Calculated properties

DFT-r2SCAN gives cubic RhAc [Fm$\bar{3}$m] a heat of formation of -0.61 eV atom⁻¹.

DFT-r2SCAN gives tetragonal CrBeLi$_4$N$_4$ [I$\bar{4}$] (ISPIN = 1) a heat of formation of -0.71 eV atom⁻¹.

r2SCAN+U predicts that trigonal VSrNaO$_4$ [P3] has a heat of formation of -2.74 eV atom⁻¹.

r2SCAN+U+rVV10 gives orthorhombic MnOCl$_2$ [Immm] a heat of formation of -1.08 eV atom⁻¹.